First-principles data

* HfIrSi (Pnma): r²SCAN cell volume per atom 15.7 Å³/atom
* LiSbS (P4/nmm): HSEsol cell volume per atom 22.2 Å³/atom
* CdGa4O7 (C2/c): HSE cell volume per atom 13.3 Å³/atom
* hexagonal HfCrB4 (P6/mmm): r²SCAN cell volume per atom 8.9 Å³/atom